Calculations on InNbP₂O₈ in C2/m (at 6 gigapascals) with Hartree-Fock yield a median of the optical transition energies of 15.55 eV.

Calculations on CdZn₃O₄ in R-3m (biaxial ε∥ = -2%, (0001) plane) with r²SCAN yield a median of the optical transition energies of 7.860 eV, an energy relative to the unstrained structure of 8.580 meV atom⁻¹ and a mean in-plane stress (negative in compression) of -6.436 GPa.

Calculations on Fr2NiH4 in I4/mmm (at 1.5 GPa) with PBEsol yield a median of the optical transition energies of 6.438 eV.

With PBEsol, we obtain for Rb₂TlCl₅ in I4mm a median of the optical transition energies of 8.033 eV.